crystal & system & method & remark & distance from the attacked Hf to the leaving O [Å] & distance from the attacked Hf to the molecule's N [Å] & distance from the molecule's N to the transferred H [Å] & distance from the leaving O to the transferred H [Å] \\
\hline
amorphous phase of Hf$_{2}$Si$_{2}$O$_{5}$N$_{2}$ & reaction Hf-O + NH3 → Hf-NH2 + H-O of one molecule with one Hf-O bond, in the transition-state structure for one 2.02 Å bond of the attacked HfO6 unit, selected for a low-energy TS, the leaving O bridging 2 Hf at an angle of 104° & r²SCAN+rVV10 & a learned potential made the glass; other bonds change too & 2.29 & 2.84 & 1.51 & 1.03 \\